DFT results

| formula | space group | system | theory | result |
|---|---|---|---|---|
| CN3RuTi3 | P4mm | - | r2SCAN | volume 9.7 Å³ per atom |
| InPt5 | P-62m | under biaxial strain of +1.6% in the (0001) plane | PBEsol | density of states within about 0.2 eV of the Fermi level 1.059 states/eV per atom; energy relative to the unstrained cell 6.532 meV/atom; mean in-plane stress, positive in tension 4.048 GPa |